We ran DFT-HSE06 on Pb6SSeTe4 [Cm] and found that its calculated band gap is 1.02 eV.

We ran DFT-HSE06 on BaSc2Te4O12 [P-1] (-1.2% uniaxial strain along [100]) and found that its calculated band gap is 4.73 eV.

When Mn2NiZn3 [P4/mmm] is calculated with WC, the calculated band gap is 0.00 eV.

We ran DFT-PBEsol on ScTaPt4Ga2 [P-6m2] (at 9 GPa) and found that its calculated band gap is 0.00 eV.

When MnCoGe [P6_3/mmc] is calculated with DFT-HSE06, the calculated band gap is 0.00 eV.

When CoNi3Sn2 [P-3m1] (-2.4% biaxial strain in the (0001) plane) is calculated with HISS, the calculated band gap is 0.00 eV.

We ran DFT-HSE06 on Ta4Ti3 [P6/mmm] and found that its calculated band gap is 0.00 eV.

In the lab, PbO2 (β, P42/mnm) shows an optical gap of 1.7 eV. We ran revM06 on pyrite-type PbO2 and found that its calculated band gap is 1.80 eV.